Simulation summary

We ran HSE12s on Y6PtZn5 (Cmmm) and found that its density of states within about 0.4 eV of the Fermi level is 0.555 states/eV per atom.

When the (010) surface of Sc3TaNb2C6 (C2/m) (9.5 Å film) is calculated with r2SCAN, the surface energy is 3.07 J/m2.

We ran HISS on a (100) film of Co2Ge (about 7 Å thick, with Ni for the outermost Co) and found that its density of states within about 0.2 eV of the Fermi level is 0.228 states/eV per atom, its spin polarisation near the Fermi level is 41.07 % and its largest spin moment on one atom is 1.858 μB.

When a neutral missing Hg atom (V_Hg) (site 1 of 3) in orthorhombic Hg5O4Cl2 (Ibam) (44 atoms/cell) is calculated with PBEsol (remark: doubtful: the moment doesn't fit the electron count, so bands are partly filled on this k-mesh), the net spin moment of the cell is 0.900 μB and the largest spin moment on one atom is 0.086 μB.

We ran r2SCAN on a neutral missing Ni atom (V_Ni) (10-fold site) in monoclinic Y-Fe-Ni compound YFe4Ni8 (C2/m) (26 atoms/cell) and found that its mean outward shift of the defect site's first shell of neighbours is -0.004 Å and its largest shift of a host atom is 0.109 Å.

When Hf incorporated on the Ti sublattice (Hf_Ti) (6-fold site) in Ti4C3Ge MAX phase (Hf doping level: 12.5%) is calculated with LDA, the density of states within about 0.4 eV of the Fermi level is 0.271 states/eV per atom.

When tetragonal cadmium cobalt oxide (CdCoO2) (P4/mmm) is calculated with HSE06 (remark: doubtful), the calculated band gap is 1.21 eV.

When a neutral Ga antisite on the Rh site (Ga_Rh) in cubic Ta-Rh-Cu-Ga compound TaRhCuGa (F-43m) (32 atoms/cell) is calculated with MGGAC, the calculated gap between filled and empty levels is 0.000 eV.

When monoclinic ordered PbS0.625Se0.375 (Pm) is calculated with PBEsol, the calculated gap between filled and empty levels is 0.163 eV.

When orthorhombic Ag4Cd2SnPbTe8 (Amm2) is calculated with r2SCAN, the volume is 34.3 Å³/atom.

We ran PBEsol on the (100) face of tetragonal Rh-Ni compound RhNi3 (I4/mmm) (thickness t = 3.5 Å) and found that its work function is 5.11 eV.

When the (100) face of tetragonal Ba2HfS2Se2 (I4/mmm) (thickness t = 12.3 Å) is calculated with LDA, the ionization energy is 4.63 eV.